Formula  Symmetry  Functional  Result
Sm3BeCrS7  P63  r²SCAN  ratio of bulk to shear moduli (K/G) 1.59; longitudinal speed of sound 4.85 km/s; shear sound velocity 2.84 km/s; average acoustic velocity 3.15 km/s; Θ<sub>D</sub> 341 K; minimum lattice thermal conductivity 0.78 W/m·K
tetragonal BiInSn<sub>2</sub>Te<sub>4</sub> (bismuth indium tin telluride)  I-4m2  r2SCAN+rVV10  interband imaginary permittivity ε″ at 0.5 eV 92; interband imaginary permittivity ε″ at 0.75 eV 66; interband imaginary permittivity ε″ at 1 eV 54; interband imaginary permittivity ε″ at 1.25 eV 52; interband imaginary permittivity ε″ at 1.5 eV 45; interband imaginary permittivity ε″ at 2 eV 31
tetragonal Zr<sub>2</sub>Rh<sub>5</sub>AlB<sub>2</sub> (zirconium rhodium aluminum boride)  P4/mbm  r²SCAN  nearest-neighbour bond length d(Rh–B) 2.22 angstrom; nearest-neighbour bond length d(Zr–B) 2.62 angstrom; nearest-neighbour bond length d(Rh–Al) 2.63 angstrom
orthorhombic Ta<sub>4</sub>IrC<sub>2</sub> (tantalum iridium carbide)  Cmcm  r²SCAN  volume 14 A^3/atom
trigonal YbZn<sub>2</sub>As<sub>2</sub> (ytterbium zinc arsenide)  P-3m1  r²SCAN  shear modulus 39.0 GPa; Young's modulus 98.4 GPa; negative ratio of transverse to axial strain 0.26; ρ 7.39 g/cm^3; bulk modulus 68.1 GPa; elastic anisotropy index Aᵁ 0.20
orthorhombic Sr<sub>3</sub>Pd<sub>5</sub>Al<sub>6</sub> intermetallic  Pmmn  r²SCAN  average volume of strontium atoms by Bader partitioning 18.9 Å³; average volume of palladium atoms by Bader partitioning 32.2 Å³; average volume of aluminum atoms by Bader partitioning 12.3 Å³
cubic La<sub>4</sub>Co<sub>7</sub>Ge<sub>6</sub> (lanthanum cobalt germanide)  Im-3m  r²SCAN  nearest-neighbour bond length d(Co–Ge) 2.50 angstrom; nearest-neighbour bond length d(La–Co) 3.00 angstrom
monoclinic PdRhF<sub>6</sub> (palladium rhodium fluoride)  P2<sub>1</sub>/c  r²SCAN  magnetic moment per atom 0.0 μB/atom
monoclinic La<sub>4</sub>IrNSe<sub>2</sub>  P2/m  r2SCAN+rVV10  CIELAB lightness L* 61; a* value -1; yellowness (b*) -10; CIE 1976 a,b chroma 10
trigonal Rb<sub>2</sub>CuVCl<sub>6</sub> (rubidium copper vanadium chloride)  P-3m1  r2SCAN+U+rVV10 shifted to the HSE06 gap  long-wavelength refractive index 1.90; ε<sub>∞</sub> 3.61; index of refraction at 589 nm 1.67; birefringence Δn at long wavelengths 0.128; birefringence value (Δn) at λ = 589 nm 0.649; photon energy hν at the 1 per micron onset of direct absorption 1.71 eV
monoclinic Li<sub>2</sub>Mn<sub>3</sub>SbO<sub>8</sub>  C2/m  r2SCAN+U  density-of-states mass of conduction electrons 0.80 mₑ; N<sub>C</sub> (300 K) 1.8e+19 cm^-3; energy distance to the next-lowest conduction band with the same spin orientation 2.00 eV; energy of the opposite-spin conduction band minimum above the CBM 0.27 eV; m<sub>h</sub> 2.2 mₑ; DOS effective mass m*<sub>DOS</sub> (holes) 2.2 mₑ
O4 Ru1 Sb1  P21/c, no. 14  r²SCAN  magnitude of C<sub>Q</sub>(Sb) 108 MHz; highest nuclear quadrupole resonance frequency of antimony 32.1 MHz
K2Na4Fe2O5  P42/mnm  r2SCAN+U  nearest-neighbour bond length d(Fe–O) 1.84 angstrom; nearest-neighbour bond length d(Na–O) 2.24 angstrom; nearest-neighbour bond length d(K–O) 2.79 angstrom
hexagonal SrBi<sub>2</sub>O<sub>6</sub> (strontium bismuth oxide)  P6<sub>3</sub>/mcm  r²SCAN  ratio of bulk to shear moduli (K/G) 2.59; longitudinal speed of sound 4.30 km/s; shear sound velocity 2.17 km/s; average acoustic velocity 2.44 km/s; Θ<sub>D</sub> 287 K; minimum lattice thermal conductivity 0.75 W/m·K
monoclinic CaAu<sub>2</sub>BiSb (calcium gold bismuth antimonide)  P2<sub>1</sub>/m  r2SCAN+rVV10  CIELAB lightness L* 79; a* value -1; yellowness (b*) 1; CIE 1976 a,b chroma 2
AgHgPO4  Fdd2  r²SCAN  calculated minimum direct band gap 1.04 eV; calculated band gap including spin-orbit coupling 0.74 eV